Cd2Mg3ZnO6 in P1 | r2SCAN meta-GGA | density 4.796 g/cm³ | mean distance to the nearest neighbour 1.997 Å | lattice constant a 5.826 Å | lattice constant b 5.830 Å | lattice constant c 6.354 Å | mean distance from Zn to its 4 nearest neighbours 2.019 Å
AlFe in Pm-3m, (110) surface, 6.0 Å film | DFT (PBEsol) | work function 4.81 eV
WTiO4 in I-4m2, (100) surface, 7.7 Å film | r2SCAN meta-GGA (remark: doubtful: it includes the strain energy of another functional's geometry) | surface energy 1.00 J/m²
Hf2ZrNi3Al3 in Amm2 | PET-OMat-S (machine-learned potential) | volume 15.7 Å³ per atom
Ge7Si in R3m, P atom occupying a Si lattice site, on 1 of 4 sublattice sites | r2SCAN meta-GGA | theoretical gap between filled and empty levels 0.000 eV
Ga3Al9O16N2 in P1, middle pair | DFT-LDA (remark: doubtful: it includes the strain energy of another functional's geometry) | interaction energy of the pair (negative for attraction) 0.207 eV
NiCuAl in P3m1, neutral antisite Al on the Ni sublattice, 27-atom supercell, elemental reference states | MACE-MPA-0 (machine-learned potential) | formation energy -0.34 eV
Zn4Te3Se in P-43m | SevenNet-0 (machine-learned potential) | bulk modulus 44 GPa
(11-20) CdZnTe2 surface in P3m1, 8.8 Å slab | DFT (PBE) (remark: doubtful: it includes the strain energy of another functional's geometry) | surface energy 0.22 J/m²
(010) HfZr2CN2 surface in Immm, 6.9 Å slab | DFT (PBE) | mean distance to the nearest neighbour 2.235 Å | distance between the film's outermost nuclei 4.691 Å | shortest distance between two atoms 2.180 Å
BiYO2Te in I4mm, neutral Bi vacancy, 25-atom cell | DFT-LDA | mean outward shift of the defect site's first shell of neighbours 0.206 Å | largest shift of a host atom 0.207 Å
Ga3Al2AsSb4 in Imm2, (100) surface, 6.4 Å film | r2SCAN meta-GGA | electron affinity 4.72 eV
Ga4Se3S in P3m1 | r2SCAN+D3(BJ) | lattice constant a 3.710 Å | lattice constant c 31.84 Å
(100) Ga3AsP2 surface in Cmc2_1, 11.6 Å slab | vdW-DF-cx | ionization potential 5.16 eV
NiGe, (001)-oriented film, roughly 9 angstroms thick | r2SCAN meta-GGA | work function 4.61 eV
HfSn3S8 in P-3m1, freestanding sheet, 2-layer slab | rVV10 | cleavage energy 0.37 J/m²
(100) La4BiSb surface in I4mm, 7.0 Å slab | PET-MAD-S 1.6 (machine-learned potential) | surface energy 0.87 J/m²
ZrAl3 in C2/m, Ge atom occupying an Al lattice site (site 3 of 3), on 1 of 24 sublattice sites | r2SCAN meta-GGA | substitution energy 0.26 eV
SnGeSi2O8 in P1 | SevenNet-l3i5 (machine-learned potential) | bulk modulus 22 GPa
LiOsO3 in R-3c, (11-20) surface, 7.6 Å film | DFT (PBEsol) | work function 5.24 eV
Na2BiNbO6 in R3, neutral Na vacancy (site 1 of 2), 30-atom cell, from the pure elements | SevenNet-0 (machine-learned potential) | formation energy 3.92 eV
w-BN in P63mc, (11-20) surface, 5.1 Å film | DFT-LDA (remark: doubtful: it includes the strain energy of another functional's geometry) | surface energy 2.71 J/m²
AlGaMgO4 in R3m, (11-20) surface, 7.9 Å film | MS2 | theoretical band gap 2.75 eV
TiNbAl6 in C2/m, Ge substituting for Al (next to 8 Al, 1 Nb and 3 Ti), 1 in 18 | PW91 | density of states within about 0.4 eV of the Fermi level 0.278 states/eV per atom